Calculated properties

Q: What does HSE06 give for a Ga atom (bonded to 4 O at 1.79 to 1.92 Å; 2.7 Å from the defect's centre; 6.8 Å into the amorphous InGaZnO4 from the interface) at an O vacancy (charge +2; 6.3 Å into the amorphous InGaZnO4 from the interface) in a stack of a-HfO2/a-InGaZnO4 stack (remark: one small model of the interface; includes a wider rearrangement of the stack; atoms move off their sites)?
A: The net charge on Ga from ground-state IAO population analysis is 1.06 e.

Q: What does HSE06 give for a Ga atom (bonded to 1 O at 1.89 Å and 3 N at 1.89 to 1.95 Å; bonded to the added O; 1.5 Å into the GaN from the interface at the N face (000-1) of GaN) at an N dangling bond (backed by three Ga) with O in place of the N (charge 0; 1.1 Å into the GaN from the interface at the N face (000-1) of GaN) in a stack of SiO2 on the polar planes of GaN (remark: one small model of the interface)?
A: The net charge on Ga from ground-state IAO population analysis is 0.94 e.

Task: estimate the HSE06 result for a Ga atom (bonded to 1 H at 1.64 Å and 3 N at 1.94 to 1.97 Å; bonded to the added H; 0.9 Å into the GaN from the interface at the Ga face (0001) of GaN) at an O vacancy with added 2 H (charge 0; 0.7 Å into the amorphous Al2O3 from the interface at the Ga face (0001) of GaN) in a stack of Al2O3 on (0001) GaN (remark: one small model of the interface; the glass has partly ordered).
Answer: net charge on Ga from ground-state IAO population analysis 0.76 e

Task: estimate the HSE06 result for a Ga atom (bonded to 3 O at 1.87 to 1.91 Å and 1 N at 1.90 Å; bonded to the added N; 2.6 Å into the amorphous InGaZn4O7 from the interface) at an O vacancy with added N (charge -1; 0.9 Å into the amorphous InGaZn4O7 from the interface) in a stack of a-Al2O3/a-InGaZn4O7 stack (remark: one small model of the interface).
Answer: net charge on Ga from ground-state IAO population analysis 0.94 e

Q: What does HSE06 give for a Ga atom (bonded to 1 N at 1.91 Å and 4 O at 1.93 to 2.11 Å; bonded to the added N; 0.9 Å into the amorphous In3GaZn2O8 from the interface) at an O vacancy with added N (charge -1; 0.1 Å into the amorphous In3GaZn2O8 from the interface) in a stack of a-Al2O3/a-In3GaZn2O8 stack (remark: one small model of the interface)?
A: The net charge on Ga from ground-state IAO population analysis is 0.99 e.